Fe6O7F5 (C2) / r2SCAN+U (remark: without LO-TO splitting) / top zone-centre optical mode 727 cm-1
orthorhombic Li$_{2}$NiO$_{2}$, valence-band holes / r2SCAN+U with spin–orbit coupling / thermoelectric power at 900 K and a carrier density of 1e+18 cm⁻³ 881 μV K⁻¹ / thermoelectric power at 900 K and a carrier density of 1e+19 cm⁻³ 683 μV K⁻¹ / thermoelectric power at 900 K and a carrier density of 1e+20 cm⁻³ 485 μV K⁻¹ / thermoelectric power at 900 K and a carrier density of 1e+21 cm⁻³ 289 μV K⁻¹